formula & symmetry & system & theory & remark & result \\
\hline
a-Si$_3$N$_4$ surface bearing 4.3 NH$_2$ groups and 4.3 NH groups per nm² & - & reaction N-H* + Ru(EtCp)(NC4H4) → N-Ru(NC4H4)* + EtCpH (Ru(EtCp)(NC4H4) = (ethylcyclopentadienyl)(pyrrolyl)ruthenium), 1.16 nm² supercell & r2SCAN+rVV10 & not checked against measurements; a structure isn't fully relaxed; its edge-sharing tetrahedra may be unusually reactive; one patch of a glass that a learned potential made; the slab has a lower form & ΔE$_{rxn}$ (separated reactants → separated products) 3.01 eV; byproduct desorption energy, E$_{des}$ 2.14 eV \\
gas-phase dissociative ionization e⁻ + Te(OMe) → Te + OCH3⁺ (rearranged) + 2 e⁻ & - & - & ωB97M-V//ωB97X-D3(BJ) & not checked against measurements & minimum energy thermochemically required for the reaction at 0 K 9.24 eV \\
amorphous InGaZnO$_4$ quenched at 3 K/ps & - & Ga atom (bonded to 4 O; 3.58 Å from the defect) at an O vacancy (charge +2; the missing O was bonded to 1 In, 1 Ga and 2 Zn; nearest metals Zn at 2.1 Å, In at 2.2 Å, Zn at 2.3 Å, Ga at 2.6 Å and Ga at 3.6 Å) & DFT-r2SCAN & not checked against measurements; a learned potential made the glass; includes a lasting rearrangement of the glass; without the cell's charged background, about 0.2 eV higher per unit of positive charge; with the core hole its sign may differ & initial-state gallium 1s core-electron binding energy minus its mean value in the film without defects 0.40 eV; initial-state Ga 1s core-level shift (CLS) from the same atom's binding energy in the pristine structure 0.17 eV \\
bare W(110) & - & (cyclopentadienyl)tris(dimethylamido)hafnium adsorbed on a full inhibitor layer of benzotriazole (bound by benzotriazole → C6H5N3*; 2.0 per nm²), less one molecule per cell,, 1.48 nm² cell & optB88-vdW//r2SCAN+rVV10 & not checked against measurements & molecular adsorption energy, E(surface + molecule) − E(surface) − E(molecule) -1.99 eV \\
monoclinic HfO2 & P21/c & Be on Hf's site, in the growth that favours it most, with chemical potentials relative to the elements of -4.85 eV for Be and -9.21 eV for Hf & r2SCAN with HSE06 band edges + a polaron self-interaction correction & not checked against measurements & defect formation energy of the -1 charge state for E$_F$ at the valence band edge 5.69 eV \\
the reaction (Cp)* → CHCHCHCHCH* on Ni/Si-terminated NiSi(111) & - & - & rev-vdW-DF2 & not checked against measurements & energy of reaction with all species adsorbed separately 0.45 eV \\
O₂Si≡Si• centre near the SiO$_2$/Si(110) interface & - & 1.4 Å into the amorphous SiO2 from interface 1, total charge +1, reaction: Si-H + H on an anion → bare Si + H2 & DFT-HSE06 & one path at one site in one model; this method missed its lab check & activation energy of the forward reaction 0.45 eV; barrier height for the reverse reaction 0.33 eV; ΔE = E$_{final}$ − E$_{initial}$ 0.12 eV \\
formation of [Ti(C$_2$H$_4$NO$_2$)$_2$(OH)$_2$] from [Ti(C$_2$H$_4$NO$_2$)(OH)$_3$(H$_2$O)] and C$_2$H$_5$NO$_2$ in aqueous solution with release of 2 H$_2$O & - & ligand, in any protonation state: glycinate & DLPNO-CCSD(T)/CBS//B3LYP-D4 plus ωB97M-V/SMD solvation with no outer waters & not checked against measurements, and ωB97M-V/SMD's mean absolute error on binding constants is 8.1 log units & log K$_{eq}$ at 25 °C 5.1 \\
Si(110) surface with its remaining dangling bonds terminated by H & - & reaction Ge2H6(g) → Ge2H5* + H* (dissociative adsorption) at two bonded surface atoms (bare Si and bare Si), 1.25 nm² surface cell & transition-state theory on RPBE//r2SCAN+rVV10 & r2SCAN+rVV10 missed its lab check on barriers & log rate (base 10, s⁻¹ per free site) with the gas at 1 Torr as the initial state, at 400 °C -1.6; log rate (base 10, s⁻¹ per free site) with the gas at 1 Torr as the initial state, at 600 °C -0.8; log rate (base 10, s⁻¹ per free site) with the gas at 1 Torr as the initial state, at 800 °C -0.3; log rate (base 10, s⁻¹ per free site) with the gas at 1 Torr as the initial state, at 1000 °C 0.1 \\
step in which adsorbed N$_2$H$_4$ and adsorbed O react to give adsorbed NH$_2$NH and adsorbed OH on Ru(0001) & - & - & optB88-vdW//rev-vdW-DF2 & not checked against measurements & energy of reaction with all species adsorbed separately 0.01 eV \\
a-In–Ga–Zn–O with cation ratio In:Ga:Zn = 4:2:3 & - & In atom (bonded to 5 O; 2.96 Å from the defect) at an O vacancy holding one H (charge +1; as H on metal; the missing O was bonded to 3 In; nearest metals In at 2.1 Å, In at 2.2 Å, In at 2.4 Å, In at 3.1 Å and In at 3.2 Å) & HSE06 on r2SCAN geometries & such values missed their lab check, which had only other elements; a learned potential made the glass; the sign means little, as η is near 1 & ¹¹⁵In quadrupolar coupling constant C_Q -226 MHz \\
monoclinic (P21/c) Hf0.5Zr0.5O2 with Sc on 12.5% of the cation sites and Nb on 12.5% of the cation sites & - & stress-free, one quasi-random Hf12Zr12Sc4Nb4O64 cell & r2SCAN+rVV10 & - & Born effective charge Z* of Sc (average) 3.98 e; Born effective charge Z* of Hf (average) 5.24 e; Born effective charge Z* of Zr (average) 5.31 e; Born effective charge Z* of Nb (average) 6.23 e; Born effective charge Z* of O (average) -2.62 e \\
antimony substituted for silicon at the (101) twin boundary in C54-structured TiSi$_2$ & - & one solute per 0.80 nm² of boundary, lattice parameters ordered a < b < c & DFT-PBEsol & not checked against measurements & solute-induced change in the work of separation per solute atom in the Rice-Wang model, solute staying where cleavage leaves it (negative = embrittling) -1.60 eV \\
2H-WSe$_2$ & - & H in an interstitial position, 2H, exp. lattice constants, q = +1, D$_{3h}$ defect symmetry & DFT-HSE06 & - & average H–W bond length over 3 bonds to the defect H 1.913 Å \\
gas-phase reaction TiCl4(NMe3) → TiCl4 + NMe3 & - & - & PBE0-D3(BJ) & not checked against measurements & bond dissociation energy at 298 K (as an enthalpy) 66.0 kJ mol⁻¹; reaction entropy at 298 K and 1 bar 173 J/(mol K) \\
CsCl-type OsAl & - & cell and coordinates from the r²SCAN meta-GGA & DFT-r2SCAN & - & ρλ at constant λ 5.58 ×10⁻¹⁶ Ω m² \\